TASK gives Na3AuO (Pm-3m) an electron effective mass of 0.36 m_e.
HSE gives Au2Ga2TeSe3 (C2) an electron effective mass of 0.08 m_e.
HSE predicts that CdHgZn5O7 (R3m) has an electron effective mass of 0.22 m_e.
GGA-PBEsol predicts that MgZn6Se7 (R3m) has an electron effective mass of 0.10 m_e.
optPBE-vdW predicts that NaLi3Be2Te2S2 (Cm) has an electron effective mass of 0.48 m_e.
r²SCAN gives Mg4SnSiO8 (I-4) an electron effective mass of 0.40 m_e.
GGA-PBEsol predicts that AcCuSeO6 (P312) has an electron effective mass of 1.26 m_e.
r²SCAN predicts that CdMgZn2Te4 (I-4) has an electron effective mass of 0.13 m_e.
GGA-PBEsol predicts that Rb2Cu2HfS4 (C222) has an electron effective mass of 0.52 m_e.
BEEF-vdW gives In2Ga3BP6 (Pmm2) an electron effective mass of 0.37 m_e.
r²SCAN predicts that GaAsO4 (gallium orthoarsenate) (I-4) has an electron effective mass of 0.50 m_e.
GGA-PBEsol predicts that HfPbGe2O8 (C2/m) has an electron effective mass of 0.27 m_e.
GGA-PBEsol predicts that ScGa2Cu3O6 (C2/m) (remark: doubtful: it relaxed to a cell whose proportions differ from the given one's by over 8%) has an electron effective mass of 0.57 m_e.
r²SCAN predicts that KTaSe2 (P-6m2) has an electron effective mass of 0.58 m_e.
r2SCAN+D4 gives Li6Au2IBr3 (C2) an electron effective mass of 0.52 m_e.
optB88-vdW gives Mg2SnGeP4 (I-4) (remark: doubtful) an electron effective mass of 0.16 m_e.
GGA-PBEsol gives Rb2TeF4Br2 (I4/mmm) (remark: doubtful) an electron effective mass of 0.53 m_e.
GGA-PBEsol gives Li2N3Br (P4/mbm) an electron effective mass of 0.58 m_e.
GGA-PBEsol predicts that RbLiTe (P4/nmm) has an electron effective mass of 0.23 m_e.
r2SCAN+D4 gives Ca4BiTe2Br (I4/mmm) (remark: doubtful) an electron effective mass of 0.38 m_e.
GGA-PBEsol gives Cd6ZnSe7 (R3m) an electron effective mass of 0.05 m_e.
r²SCAN predicts that In2BN2P (Imm2) (remark: doubtful: the gap is so narrow that the bands may be inverted) has an electron effective mass of 0.09 m_e.
DFT-LDA predicts that RbH2I (Pmmn) has an electron effective mass of 0.45 m_e.
r²SCAN predicts that SrCa2P2 (P-3m1) has an electron effective mass of 0.74 m_e.